Computed values

glassy InGaZnO4, O atom (bonded to 1 In, 1 Ga and 2 Zn; 2.74 Å from the defect) at an O vacancy (charge +2; the missing O was bonded to 1 In and 3 Zn; nearest metals Zn at 2.0 Å, Zn at 2.1 Å, In at 2.3 Å, Zn at 2.6 Å and In at 3.2 Å); LAK on r2SCAN geometries (remark: such values missed their lab check; a learned potential made the glass); electric quadrupole coupling constant C_Q of the O-17 nucleus -1.76 MHz